Simulation summary

crystal  system  functional  remark  result
amorphous In-Zn oxide (In:Zn = 1:1)  O atom (bonded to 1 In and 3 Zn at 1.89 to 2.14 Å), defect-free, quenched sample 7  DFT (r2SCAN)  such values missed their lab check; a learned potential made the glass  quadrupole coupling C_Q of ¹⁷O -2.38 MHz; field-gradient asymmetry η 0.27
amorphous InZnO_x (In/Zn = 1/2)  O atom (bonded to 1 In and 2 Zn; 3.54 Å from the defect) at an O vacancy (charge 0; the missing O was bonded to 1 In and 3 Zn; nearest metals Zn at 1.5 Å, Zn at 1.7 Å, Zn at 1.8 Å, In at 2.8 Å and In at 2.9 Å)  DFT (r2SCAN)  such values missed their lab check; a learned potential made the glass  quadrupole coupling C_Q of ¹⁷O 3.14 MHz; field-gradient asymmetry η 0.21
amorphous InGaO_x (In/Ga = 1/1)  O atom (bonded to 3 In and 1 Ga; to 2 In and 1 Ga without the defect; 3.01 Å from the defect) at interstitial H (charge -1; as a hydroxyl; nearest metals Ga at 2.6 Å, In at 2.7 Å, In at 2.9 Å, In at 2.9 Å and Ga at 2.9 Å)  LAK on r²SCAN geometries  such values missed their lab check; a learned potential made the glass; metals trap two of the electrons, and in HSE06 such forms are almost never as stable as charge +1; the sign means little, as η is near 1  quadrupole coupling C_Q of ¹⁷O -3.41 MHz
In-Ga-Zn oxide (amorphous, 1:4:1 metal atomic ratio)  O atom (bonded to 2 Ga and 1 Zn at 1.86 to 1.97 Å), melt-quench model no. 7, without defects  HSE06 on r²SCAN geometries  such values missed their lab check; a learned potential made the glass  quadrupole coupling C_Q of ¹⁷O 4.16 MHz
amorphous In-Ga-Zn oxide (In:Ga:Zn = 2:3:1)  O atom (bonded to 2 Ga and 1 Zn at 1.79 to 1.95 Å), defect-free, quenched sample 8  HSE06 on r²SCAN geometries  such values missed their lab check; a learned potential made the glass  quadrupole coupling C_Q of ¹⁷O 5.14 MHz
amorphous InGaO_x (In/Ga = 1/2)  O atom (neighbours Ga at 2.02 Å (which has 4 O), In at 2.10 Å (5 O), Ga at 2.20 Å (5 O), In at 2.23 Å (5 O); 2.4 Å from the defect) at an O vacancy (charge 0; the missing O was bonded to 3 In and 1 Ga; nearest metals Ga at 1.8 Å, In at 2.0 Å, In at 2.0 Å, In at 2.8 Å and In at 3.6 Å)  DFT (r2SCAN)  such values missed their lab check; a learned potential made the glass  quadrupole coupling C_Q of ¹⁷O 3.15 MHz; field-gradient asymmetry η 0.80
amorphous InGaO_x (In/Ga = 2/1)  O atom (bonded to 3 In and 1 Ga; 3.92 Å from the defect) at interstitial H (charge +1; as a hydroxyl; nearest metals In at 2.6 Å, In at 2.8 Å, In at 2.8 Å, Ga at 3.3 Å and In at 3.6 Å)  HSE06 on r²SCAN geometries  such values missed their lab check; a learned potential made the glass  quadrupole coupling C_Q of ¹⁷O -3.85 MHz
In-Ga-Zn oxide (amorphous, 5:1:3 metal atomic ratio)  O atom (bonded to 3 In and 1 Zn; 3.92 Å from the defect) at an O vacancy with one H 2.4 Å away (charge -1; as H on metal; the missing O was bonded to 2 In, 1 Ga and 1 Zn; the metals nearest to the vacant site are In at 1.5 Å, In at 1.8 Å, Zn at 2.6 Å, Ga at 2.9 Å and Zn at 3.7 Å)  LAK on r²SCAN geometries  such values missed their lab check; a learned potential made the glass; it may ionize in a larger cell; metals trap two of the electrons, and in HSE06 such forms are almost never as stable as charge +1  quadrupole coupling C_Q of ¹⁷O -1.73 MHz